DFT results

[DFT-r2SCAN] kagome Fe3Sn2, (0001)-oriented surface, Sn-terminated, with Sn beneath and, on the other side, Sn-terminated, with 3 Fe beneath: average surface formation energy = 0.94 J m-2, directionally averaged mean tensile surface stress f = 2.2 N/m
[DFT-r2SCAN] Y2Si9B36C (Cm, No. 8), (110)-oriented surface, SiB2-terminated, with 2 B beneath and, on the other side, B-terminated, with Y beneath: average surface formation energy = 2.50 J m-2, directionally averaged mean tensile surface stress f = 0.5 N/m
[DFT-r2SCAN] ordered CuGa0.5Al0.5SeS (C2, No. 5), (110)-oriented surface, Se-terminated, with Al beneath and, on the other side, Cu-terminated, with S, Cu, Se and Ga beneath: average surface formation energy = 0.57 J m-2, directionally averaged mean tensile surface stress f = -0.2 N/m
[DFT-r2SCAN] CaSc2TiO6 (R3), (11-20) surface, ending in O over O and O and, on the other side, ending in 2 O over O: average surface formation energy = 1.24 J m-2, occupied surface-state energy referenced to the valence band top = 0.18 eV, directionally averaged mean tensile surface stress f = 1.6 N/m
[DFT-r2SCAN] Ca2Pd3Ge (R-3m, No. 166), (01-12)-oriented surface, Ca-terminated, with 2 Pd beneath and, on the other side, PdGe-terminated, with Ca beneath: average surface formation energy = 1.06 J m-2, directionally averaged mean tensile surface stress f = 1.7 N/m
[r²SCAN+rVV10] Cu2ZnSnTe3Se (Cm, No. 8), (001)-oriented surface, terminated by half a plane of Cu, with 2 Te beneath and, on the other side, terminated by half a plane of Cu, with TeSe beneath: average surface formation energy = 0.46 J m-2, directionally averaged mean tensile surface stress f = 0.1 N/m
[DFT-r2SCAN] La2Pt3Ge (Pmm2, No. 25), (111)-oriented surface, terminated by half a plane of Pt, with PtGe beneath and, on the other side, terminated by half a plane of Pt, with Pt and 2 La beneath: average surface formation energy = 1.02 J m-2, directionally averaged mean tensile surface stress f = 0.8 N/m
[DFT-r2SCAN] inverse perovskite Ti3InN, (100)-oriented surface, Ti2N-terminated, with TiIn beneath and, on the other side, TiIn-terminated, with Ti2N beneath: average surface formation energy = 1.77 J m-2, directionally averaged mean tensile surface stress f = 3.5 N/m
[DFT-r2SCAN] YZnSn2 (P4/nmm, No. 129), (001)-oriented surface, terminated by 2 Sn, with Y beneath and, on the other side, Y-terminated, with Sn beneath: average surface formation energy = 1.01 J m-2, directionally averaged mean tensile surface stress f = -0.2 N/m
[DFT-r2SCAN] ordered CuAlSe0.5S1.5 (C2, No. 5), (110)-oriented surface, Se-terminated, with Al beneath and, on the other side, Cu-terminated, with S and Cu beneath: average surface formation energy = 0.57 J m-2, directionally averaged mean tensile surface stress f = 0.0 N/m
[DFT-r2SCAN] Mg3Mo2Al18 (Fd-3m), (100) surface, ending in Mg (out of MgAl4) over 4 Al and, on the other side, ending in 2 Al over 4 Al (out of MgAl4) and 2 Al: average surface formation energy = 1.17 J m-2, directionally averaged mean tensile surface stress f = 2.4 N/m
[r²SCAN+rVV10] La3InTe6 (Cmc2_1, No. 36), (111)-oriented surface, La-terminated, with Te beneath and, on the other side, Te-terminated, with In beneath: average surface formation energy = 0.57 J m-2, onset of empty surface states below the bulk CB edge = 0.33 eV, directionally averaged mean tensile surface stress f = 0.3 N/m
[DFT-r2SCAN] ZrTi2Ga4 (I4/mmm, No. 139), (110)-oriented surface, Ga-terminated, with 2 Ti beneath and, on the other side, ZrGa2-terminated, with Ga beneath: average surface formation energy = 1.79 J m-2, directionally averaged mean tensile surface stress f = 2.6 N/m
[DFT-r2SCAN] LaCu3Ru4O12 (Im-3), (211) surface, ending in O over LaRu (out of LaCuRu2), O, O and O and, on the other side, ending in O over CuRu (out of LaCuRu2) and O: average surface formation energy = 1.52 J m-2, directionally averaged mean tensile surface stress f = 0.9 N/m
[r²SCAN+rVV10] V5Te8 (C2/m), (001) surface, ending in 2 Te over V and, on the other side, ending in Te over Te and 2 V: average surface formation energy = 0.76 J m-2, directionally averaged mean tensile surface stress f = 0.7 N/m
[DFT-r2SCAN] MnPd7P2 (I4/mmm), (103) surface, ending in Pd over Pd and Pd and, on the other side, ending in Pd over Pd, Pd and MnP2: average surface formation energy = 1.31 J m-2, directionally averaged mean tensile surface stress f = 1.3 N/m